Computed values

| compound | symmetry | case | theory | remark | result |
|---|---|---|---|---|---|
| La₂Pd₃TiSn₄ | C222 | indium dopant on a tin site (In_Sn) (site 2 of 3), 1/12 substitution | PBEsol | - | substitution energy 0.22 eV |
| gamma-CsPbI3 | Pnma | - | LAK | - | theoretical band gap 2.98 eV |
| MgSc₃Fe₂ | P4/mmm | (101)-oriented surface, 11.9 Å thick | r²SCAN | - | net magnetic moment 0.50 μB/atom |
| V5S8 | C2/m | Hf substituting for V (site 1 of 3), 1 in 10 | PBEsol | doubtful: the moment doesn't fit the electron count, so bands are partly filled on this k-mesh | density of states within about 0.4 eV of the Fermi level 0.609 states/eV per atom; spin polarisation near the Fermi level 11.90 %; net spin moment of the cell 1.762 μB; largest spin moment on one atom 1.515 μB |
| NiB | Cmcm | fluorine dopant on a boron site (F_B), 1/12 substitution | r²SCAN | - | lattice constant a 2.903 Å; lattice constant b 7.504 Å; lattice constant c 2.988 Å; mean distance from the doped site to its 2 nearest neighbours 2.068 Å; change in volume per atom 3.046 % |
| Pd2Pt6Si | Immm | - | r²SCAN | - | theoretical band gap 0.00 eV |
| SrRuO3 | I4/mcm | - | PBEsol+DMFT | - | largest lasting moment of a d shell in the paramagnet 1.185 μB; largest instantaneous moment of a d shell 1.839 μB |
| Pd₂Ag₅ | C2/c | - | PBEsol | - | formation energy -0.04 eV/atom |
| TlSe-type In₀.₅Ga₀.₅Se | - | (100)-oriented surface, 12.1 Å thick | r²SCAN | - | mean distance to the nearest neighbour 2.540 Å; distance between the film's outermost nuclei 10.68 Å; shortest distance between two atoms 2.410 Å |
| β-MoB | Cmcm | (100) surface, 9.4 Å film | vdW-DF3-opt2 | - | density of states within about 0.2 eV of the Fermi level 0.584 states/eV per atom |
| HfSeHBr | R3m | sheet, 2 ML | rev-vdW-DF2 | - | mean electron effective mass 0.44 m_e |
| KGeF₂Cl | P2₁/m | (010)-oriented surface, 5.9 Å thick | r2SCAN+D3(BJ) | - | ionization energy 6.34 eV |
| ZnPS₃ | - | neutral sulfur vacancy (V_S) (site 2 of 3) in a sheet, 30-atom host supercell | PBEsol | doubtful | electron affinity 3.82 eV |
| IrPt3Sb8 | R-3 | (0001) surface, 7.5 Å film | PBEsol | - | work function 4.49 eV |
| AgInSe₂O₈ | C2/m | neutral interstitial selenium (Seᵢ), 36-atom host supercell | HSE06 | - | largest shift of a host atom 1.266 Å |
| LaZnSi | I-4m2 | (100)-oriented surface, 4.2 Å thick | r²SCAN | - | ionization energy 2.87 eV |
| ordered Mg₀.₇₅Hg₀.₂₅Te | P-43m | indium dopant on a mercury site (In_Hg), 1/4 substitution | r2SCAN+D4 | - | theoretical widest gap near the Fermi level 1.372 eV; theoretical gap between filled and empty levels 0.000 eV |
| Y₈InSe₄ | I4/m | (101)-oriented surface, 11.3 Å thick | PBEsol | - | surface energy 1.13 J/m2 |
| ordered In₀.₇₅Ga₀.₂₅Sb | C2 | tellurium dopant on an antimony site (Te_Sb) (site 1 of 2), 1/12 substitution | HSEsol | - | density of states within about 0.4 eV of the Fermi level 0.358 states/eV per atom |
| Li₃BaNb₄O₁₂ | Im-3 | neutral oxygen vacancy (V_O), 40-atom host supercell | PBEsol | - | density of states within about 0.4 eV of the Fermi level 0.221 states/eV per atom |
| MgZr₄Cu | P4/mmm | - | LDA | - | density of states within about 0.4 eV of the Fermi level 0.870 states/eV per atom |
| La₃VAlS₇ | P6₃ | neutral aluminum antisite on the lanthanum site (Al_La), 24-atom simulation cell, with respect to the elemental phases | r²SCAN | not the ground state | formation energy 4.79 eV |
| Ti₂CuAl₃ | R-3m | - | r²SCAN | - | lattice constant a 5.122 Å; lattice constant c 11.91 Å |
| ordered GaSe₀.₅S₀.₅ | R3m | - | rev-vdW-DF2 | - | formation energy -0.64 eV/atom |